First-principles data

Task: estimate the r²SCAN+rVV10 result for orthorhombic RbAuThTe3 [Cmcm, No. 63].
Answer: volume per atom 34.4 A^3/atom

Task: estimate the r2SCAN result for monoclinic PdCuGa6 [C2/m, No. 12].
Answer: volume per atom 16.8 A^3/atom

Q: What does r2SCAN give for Na4SmDy3S8 [R-3m]?
A: The volume per atom is 22.9 A^3/atom.

Task: estimate the r2SCAN result for Y2PdCuAl4 [Amm2].
Answer: volume per atom 18.5 A^3/atom